DFT results

When B2 magnesia (under an applied pressure of 4 GPa) is calculated with WC, the hole mass (harmonic mean over directions) is 1.126 m_e.
When C4H6O2 [Fdd2] (at 4 GPa) is calculated with HSEsol, the calculated smallest direct gap is 6.213 eV.
When GaFe12Ge3 [No. 44] (moments aligned ferromagnetically) is calculated with SOGGA, the density of states within about 0.4 eV of the Fermi level is 0.816 states/eV per atom, the spin polarisation near the Fermi level is -18.27 % and the largest spin moment on one atom is 2.106 μB.
When TlK2PO4 [No. 44] is calculated with r2SCAN+D3(BJ) (remark: doubtful), the hole mass (harmonic mean over directions) is 1.428 m_e.
We ran HSE06 hybrid DFT on CuFeSi [No. 63] (under an applied pressure of 8 GPa) and found that its density of states within about 0.4 eV of the Fermi level is 0.234 states/eV per atom and its largest spin moment on one atom is 2.567 μB.
We ran PBEsol+DMFT on Pt5Mn3 [No. 10] (biaxial ε∥ = +1%, (001) plane) and found that its calculated band gap is 0.00 eV.
When Cu2BeSiS4 [No. 82] is calculated with r2SCAN+D3(BJ), the volume is 16.3 Å³/atom.
When ZnNi6Mn [No. 187] (-1.2% strain applied along the [1-100] axis) is calculated with r2SCAN meta-GGA, the density of states within about 0.2 eV of the Fermi level is 0.648 states/eV per atom, the spin polarisation near the Fermi level is -48.15 %, the largest spin moment on one atom is 3.641 μB and the uniaxial stress, positive in tension is -2.628 GPa.